Simulation summary

HSE06 on r²SCAN+rVV10 geometries predicts that 1L-SnTe in the SnS-type phase (at +2% strain along the armchair axis with the other axis held, in a form with no polar shift, on the polar form's lattice) (remark: not checked against measurements) has an energy difference ΔE relative to the polar phase of 40.95 meV per 4-atom cell.